First-principles data

Crystal & Symmetry & Case & Functional & V/N [Å3/atom] \\
\hline
monoclinic tantalum selenide Ta2Se5 & P21/m & spin-unpolarized & r2SCAN+rVV10 & 22.9 \\